Calculated properties

formula; space group; case; method; result; experimental value
orthorhombic BaMg2Au3 intermetallic; Cmcm; (010) face; r²SCAN; workfunction 3.20 eV; -
orthorhombic ZnAs; -; -; r²SCAN; bulk modulus K 73 GPa; -
thortveitite-type Sc2Ge2O7; C2/m; -; r2SCAN, of the electrons alone, at long wavelengths; "refractive index 1.891; birefringence magnitude 0.052"; refractive index 1.847
orthorhombic Zr2TaC3 (zirconium tantalum carbide); Pnma; -; r²SCAN; "density ρ 8.97 g/cm3; energy relative to competing phases 21 meV atom⁻¹; atomisation energy per atom 7.95 eV per atom; electronic density of states at the Fermi level N(EF) 0.23 per eV per atom"; -